Experiment gives LaAlO3 (perovskite, R-3c) a formation enthalpy of -1801.6 kJ/mol (298 K). Within PBEsol, LaAlO3 (Imma) is found to have a formation energy of -3.40 eV per atom.
Within PBEsol, the (100) surface of MnFe6 (C2/m) (8.7 Å film) is found to have a density of states within about 0.2 eV of the Fermi level of 1.138 states/eV per atom, a spin polarisation near the Fermi level of 14.19 % and a largest spin moment on one atom of 2.708 μB.
A Sn substitutional on Ga in a sheet of AlGaO3 (1/7 substitution) was studied in HSE06 (remark: doubtful), where its electron affinity equals 7.19 eV.
Ni2RuSi6 (Immm) was studied in PET-OMat-S (machine-learned potential), where its volume equals 13.9 Å³ per atom.
Within LDA, a sheet of NbSnPtSe4S2 (remark: doubtful: it includes the strain energy of another functional's geometry) is found to have an energy of mixing from NbSnPtS6 and NbSnPtSe6 as such sheets of 2.441 meV/atom.
An Ag substitutional on Zn in ordered Mg0.75Zn0.25O (Pm-3m) (1/4 substitution) was studied in PBE (remark: doubtful: it includes the strain energy of another functional's geometry), where its substitution energy equals 3.40 eV.
A neutral Al monovacancy (site 3 of 3) in Al4Cu2CoIr (Cmm2) (supercell of 32 atoms) was studied in PBEsol, where its mean outward shift of the defect site's first shell of neighbours equals -0.030 Å and its largest shift of a host atom equals 0.098 Å.
Within LDA, Ta substituting for Zr in ZrPtS2Se2 (P3m1) (1 in 4) is found to have a density of states within about 0.4 eV of the Fermi level of 0.221 states/eV per atom.